{"formula": "a-Si:H with 10 at.% H (H12Si108 model)", "case": "reaction Si-H + H2 → Si-H + H2 of one molecule with one Si-H bond, at one 1.49 Å bond picked as typical, with the attacked Si bonded to 1 H and 3 Si, and the leaving H to 1 Si", "xc": "PBE0-D3(BJ) on r2SCAN+rVV10 geometries", "remark": "not checked against measurements; a learned potential made the glass; some cells of the glass have a lower form", "ΔE(free molecule + empty glass → pre-reaction complex) [eV]": 0.09}
{"formula": "a-Si3N4", "case": "reaction Si-N + H2 → Si-H + H-N of one molecule with one Si-N bond, for one representative 1.74 Å Si–N bond, attacked Si coordinated by 4 N, leaving N by 3 Si, at 93° and 145° to the breaking bond", "xc": "r2SCAN on r2SCAN+rVV10 geometries", "remark": "not checked against measurements; a learned potential made the glass", "ΔE(free molecule + empty glass → pre-reaction complex) [eV]": 1.38}
{"formula": "a-Al2SiO5", "case": "reaction Si-O + NH3 → Si-NH2 + H-O of one molecule with one Si-O bond, attack on Si with 4 O ligands, at one bond of length 1.57 Å selected for a low TS, leaving O attached to 1 Si and 1 Al at 147° relative to the bond", "xc": "r2SCAN+rVV10", "remark": "not checked against measurements; a learned potential made the glass; other bonds change too; the search is unsure in glasses with a metal", "ΔE(free molecule + empty glass → pre-reaction complex) [eV]": -0.84}
{"formula": "Si28B6P4O75 glass (a borophosphosilicate with Si, B and P in the atomic proportions 14:3:2)", "case": "reaction P-O + HF → P-F + H-O of one molecule with one P-O bond, one typical scissile bond of 1.57 Å, first coordination shell of the attacked P: 4 O, of the leaving O: 1 P and 1 Si subtending 134°", "xc": "r2SCAN+rVV10", "remark": "not checked against measurements; the glass is a bond-switching model", "ΔE(free molecule + empty glass → pre-reaction complex) [eV]": -0.66}
{"formula": "BSG oxide with a 4:15 B-to-Si atomic ratio (simulation cell Si30B8O72)", "case": "reaction Si-O + H2O → Si-OH + H-O of one molecule with one Si-O bond, for one representative 1.62 Å Si–O bond, attacked Si coordinated by 4 O, leaving O by 2 Si, Si–O–Si angle 136°", "xc": "r2SCAN+rVV10", "remark": "not checked against measurements; the glass is a bond-switching model", "ΔE(free molecule + empty glass → pre-reaction complex) [eV]": -0.09}
{"formula": "organosilicate glass (SiCOH) with two methyl groups to three Si (modelled as Si27C18O45H54)", "case": "reaction Si-O + HCl → Si-Cl + H-O of one molecule with one Si-O bond, at one 1.63 Å bond picked for a low transition state, with the attacked Si bonded to 3 O and 1 C, and the leaving O to 2 Si at an angle of 140° to the bond", "xc": "r2SCAN on r2SCAN+rVV10 geometries", "remark": "not checked against measurements; the glass is a bond-switching model", "ΔE(free molecule + empty glass → pre-reaction complex) [eV]": -0.16}
{"formula": "amorphous silicon oxyfluoride (SiOF) whose F atomic fraction is 7% (represented by Si36F8O68)", "case": "reaction Si-F + HCl → Si-Cl + HF of one molecule with one Si-F bond, scissile bond 1.58 Å, one site picked for a low-lying TS, Si reaction center bound to F (1.58 Å), O (1.61 Å), O (1.61 Å) and O (1.61 Å), departing F bound to 1 Si", "xc": "PBE0-D3(BJ) on r2SCAN+rVV10 geometries", "remark": "not checked against measurements; the glass is a bond-switching model", "ΔE(free molecule + empty glass → pre-reaction complex) [eV]": -0.35}
{"formula": "a-SiO2", "case": "reaction Si-O + HF → Si-F + H-O of one molecule with one Si-O bond, for one representative 1.63 Å Si–O bond, attacked Si coordinated by 4 O, leaving O by 2 Si, Si–O–Si angle 126°", "xc": "r2SCAN+rVV10", "remark": "not checked against measurements; a learned potential made the glass", "ΔE(free molecule + empty glass → pre-reaction complex) [eV]": -0.48}